PBEsol (partly with r2SCAN force constants) + T-matrix and Boltzmann transport gives Cl on P's site in zinc-blende GaP (F-43m) (neutral, Cl relaxed off the site, 1e20 defects/cm³) (remark: the same calculation in r2SCAN missed its lab check; rough, as an atom is too loosely held to be harmonic) a mean phonon-defect scattering rate from the force-constant change alone (0.5 THz) of 0.19 ns⁻¹, a mean phonon-defect scattering rate from the force-constant change alone (1 THz) of 5.0 ns⁻¹, a mean phonon-defect scattering rate from the force-constant change alone (1.5 THz) of 120 ns⁻¹, a mean phonon-defect scattering rate from the force-constant change alone (2 THz) of 180 ns⁻¹ and a mean phonon-defect scattering rate from the force-constant change alone (3 THz) of 80 ns⁻¹. HSE06 (partly with r2SCAN force constants) + T-matrix and Boltzmann transport gives Mn on Ga's site in β-Ga2O3 (C2/m) (octahedral Ga site, charge +1, 3 unpaired electrons, no free-carrier scattering, 1e20 defects/cm³) (remark: the same calculation in r2SCAN missed its lab check on dopants that give free carriers; the defect's scattering is probably a little low; leaves out scattering by the defect's spin or reorientation) a mean phonon-defect scattering rate from the force-constant change alone (1.5 THz) of 0.32 ns⁻¹, a mean phonon-defect scattering rate from the force-constant change alone (2 THz) of 1.6 ns⁻¹, a mean phonon-defect scattering rate from the force-constant change alone (3 THz) of 7.7 ns⁻¹, a mean phonon-defect scattering rate from the force-constant change alone (4 THz) of 31 ns⁻¹ and a mean phonon-defect scattering rate from the force-constant change alone (6 THz) of 32 ns⁻¹. HSE06 (partly with r2SCAN force constants) + T-matrix and Boltzmann transport predicts that a Sb atom occupying a Se lattice site in zinc-blende ZnSe (F4̄3m, no. 216) (-1 charge state, 1 × 10²⁰ defects per cm³, excluding phonon scattering by free carriers) (remark: the same calculation in r2SCAN missed its lab check on dopants that give free carriers; the defect's scattering is probably a little low; the change in the bonds probably reaches beyond the atoms calculated) has a mean phonon-defect scattering rate from the force-constant change alone (0.5 THz) of 0.011 ns⁻¹, a mean phonon-defect scattering rate from the force-constant change alone (1 THz) of 0.24 ns⁻¹, a mean phonon-defect scattering rate from the force-constant change alone (1.5 THz) of 3.5 ns⁻¹, a mean phonon-defect scattering rate from the force-constant change alone (2 THz) of 31 ns⁻¹ and a mean phonon-defect scattering rate from the force-constant change alone (3 THz) of 29 ns⁻¹. r2SCAN + T-matrix and Boltzmann transport gives Ce on Al's site in wurtzite AlN (P63mc) (neutral, 1 unpaired electron, 1e20 defects/cm³) (remark: this method missed its lab check; leaves out scattering by the defect's spin or reorientation) a mean phonon-defect scattering rate from the force-constant change alone (2 THz) of 1.2 ns⁻¹, a mean phonon-defect scattering rate from the force-constant change alone (3 THz) of 8.4 ns⁻¹, a mean phonon-defect scattering rate from the force-constant change alone (4 THz) of 51 ns⁻¹, a mean phonon-defect scattering rate from the force-constant change alone (6 THz) of 210 ns⁻¹, a mean phonon-defect scattering rate from the force-constant change alone (8 THz) of 110 ns⁻¹ and a mean phonon-defect scattering rate from the force-constant change alone (12 THz) of 46 ns⁻¹. r2SCAN + T-matrix and Boltzmann transport gives a Sn atom occupying an As lattice site in zinc-blende InAs (q = +1, S = 2/2, without phonon–carrier scattering, n_def = 1×10²⁰ cm⁻³) (remark: this method missed its lab check on dopants that give free carriers; the defect's scattering is probably a little low; leaves out scattering by the defect's spin or reorientation; rough, as its electronic state depends on the k-points; the host's gap nearly or wholly closes in this functional; sensitive to a small gap between the defect's levels) a mean phonon-defect scattering rate from the force-constant change alone (0.5 THz) of 0.26 ns⁻¹, a mean phonon-defect scattering rate from the force-constant change alone (1 THz) of 16 ns⁻¹, a mean phonon-defect scattering rate from the force-constant change alone (1.5 THz) of 73 ns⁻¹ and a mean phonon-defect scattering rate from the force-constant change alone (2 THz) of 62 ns⁻¹. HSE06 (partly with r2SCAN force constants) + T-matrix and Boltzmann transport gives a Cd atom occupying an In lattice site in bixbyite In₂O₃ (Ia3̄, no. 206) (1 × 10²⁰ cm⁻³ defects in the -1 charge state on C2 indium sites, excluding phonon scattering by free carriers) (remark: the same calculation in r2SCAN missed its lab check on dopants that give free carriers; the defect's scattering is probably a little low) a mean phonon-defect scattering rate from the force-constant change alone (0.5 THz) of 0.0040 ns⁻¹, a mean phonon-defect scattering rate from the force-constant change alone (1 THz) of 0.066 ns⁻¹, a mean phonon-defect scattering rate from the force-constant change alone (1.5 THz) of 0.41 ns⁻¹, a mean phonon-defect scattering rate from the force-constant change alone (2 THz) of 2.1 ns⁻¹, a mean phonon-defect scattering rate from the force-constant change alone (3 THz) of 23 ns⁻¹ and a mean phonon-defect scattering rate from the force-constant change alone (4 THz) of 25 ns⁻¹. HSE06 (partly with r2SCAN force constants) + T-matrix and Boltzmann transport predicts that a Gd atom occupying a Ga lattice site in ZnInGaO₄ (R3m, no. 160) (ordered cell, neutral defect density 1e20 cm⁻³) (remark: the same calculation in r2SCAN missed its lab check; the real, disordered material conducts heat much less well) has a mean phonon-defect scattering rate from the force-constant change alone (0.5 THz) of 0.0044 ns⁻¹, a mean phonon-defect scattering rate from the force-constant change alone (1 THz) of 0.075 ns⁻¹, a mean phonon-defect scattering rate from the force-constant change alone (1.5 THz) of 0.47 ns⁻¹, a mean phonon-defect scattering rate from the force-constant change alone (2 THz) of 3.4 ns⁻¹, a mean phonon-defect scattering rate from the force-constant change alone (3 THz) of 37 ns⁻¹ and a mean phonon-defect scattering rate from the force-constant change alone (4 THz) of 36 ns⁻¹.